Computed values

CH₂CHCH₂(a) → CH₂CCH₂(a) + H(a) on the Mo(111) facet
functional: optB88-vdW//rev-vdW-DF2
remark: the same calculation in rev-vdW-DF2 missed its lab check
forward barrier Ea,fwd, referenced to the adsorbed reactant: 0.81 eV

SiClN(CH₃)₂* → N(CH₃)₂* + SiCl* on Ni-terminated δ-Ni₂Si(100) (b < a < c)
functional: rev-vdW-DF2
remark: this method missed its lab check
forward barrier Ea,fwd, referenced to the adsorbed reactant: 1.05 eV

H loss from hfac* to give CF₃C(O)CC(CF₃)O* and H* on the (0001) surface of ruthenium, hfac: hexafluoroacetylacetonate
functional: optB88-vdW//rev-vdW-DF2
remark: the same calculation in rev-vdW-DF2 missed its lab check
forward barrier Ea,fwd, referenced to the adsorbed reactant: 0.95 eV

the reaction Al(CH3CH(CH2)CH3)(N(CH3)2)* → Al(N(CH3)2)* + CH3CH(CH2)CH3* on Al-terminated Al3Ta(110)
functional: rev-vdW-DF2
remark: this method missed its lab check
forward barrier Ea,fwd, referenced to the adsorbed reactant: 1.01 eV

elementary step *RhH → *Rh + *H on Rh(111)
functional: r2SCAN+rVV10//rev-vdW-DF2
remark: the same calculation in rev-vdW-DF2 missed its lab check; the slab's lower magnetic state isn't used
forward barrier Ea,fwd, referenced to the adsorbed reactant: 0.26 eV

TaI₂_ads → TaI_ads + I_ads on silicon-terminated TaSi₂(101̄2)
functional: RPBE//rev-vdW-DF2
remark: the surface itself rearranges; the top lies below the separated reactants or products
forward barrier Ea,fwd, referenced to the adsorbed reactant: -0.22 eV

*W(OH)F₄ → *WF₄ + *OH on the Si-terminated (112) facet of tetragonal-phase WSi₂
functional: r2SCAN+rVV10//rev-vdW-DF2
remark: the same calculation in rev-vdW-DF2 missed its lab check
forward barrier Ea,fwd, referenced to the adsorbed reactant: 0.29 eV

NiO(CH₂CHCH₂)(a) → Ni(CH₂CHCH₂)(a) + O(a) on the Ni(111) facet
functional: rev-vdW-DF2
remark: this method missed its lab check; the saddle has no imaginary mode on a rigid slab
forward barrier Ea,fwd, referenced to the adsorbed reactant: 0.40 eV

formation of MoO₂(NH₂)Br₂* and H* from MoO₂(NH₃)Br₂* on the Mo/N-terminated β-Mo₂N(001) slab
functional: rev-vdW-DF2
remark: this method missed its lab check; a much lower path may exist
forward barrier Ea,fwd, referenced to the adsorbed reactant: 1.97 eV

bond scission in CH₂* yielding CH* + H* on hexagonal MoSi₂(101̄1) terminated by Si atoms
functional: rev-vdW-DF2
remark: this method missed its lab check
forward barrier Ea,fwd, referenced to the adsorbed reactant: 0.81 eV

decomposition of chemisorbed or physisorbed IrCl₂ to surface-bound IrCl and Cl on Al/Ir-terminated IrAl(110)
functional: optB88-vdW//rev-vdW-DF2
remark: the same calculation in rev-vdW-DF2 missed its lab check; only an estimate, as no saddle converged
forward barrier Ea,fwd, referenced to the adsorbed reactant: 0.29 eV

CH₃NH* → CH₃* + NH* on Al/Ni-terminated NiAl(110)
functional: r2SCAN+rVV10//rev-vdW-DF2
remark: the same calculation in rev-vdW-DF2 missed its lab check
forward barrier Ea,fwd, referenced to the adsorbed reactant: 1.71 eV

AlClI_ads → AlI_ads + Cl_ads on aluminum-terminated Al₃Ti(110)
functional: rev-vdW-DF2
remark: this method missed its lab check
forward barrier Ea,fwd, referenced to the adsorbed reactant: 0.41 eV

the reaction CH3CHCH* → CH3CCH* + H* on Si-terminated PtSi(011) (axes b < a < c)
functional: optB88-vdW//rev-vdW-DF2
remark: the same calculation in rev-vdW-DF2 missed its lab check
forward barrier Ea,fwd, referenced to the adsorbed reactant: 1.56 eV

surface reaction cyclo[C(CH₂CH₃)(SiI₂)CHCHCHCH](ads) → EtCp(ads) + SiI₂(ads) on NiSi₂(111) with Si termination
functional: rev-vdW-DF2
remark: this method missed its lab check; a reactant or product has no intact minimum
forward barrier Ea,fwd, referenced to the adsorbed reactant: 0.87 eV

CH₃N(a) → CH₃(a) + N(a) on the Ir(111) facet
functional: RPBE//rev-vdW-DF2
forward barrier Ea,fwd, referenced to the adsorbed reactant: 1.82 eV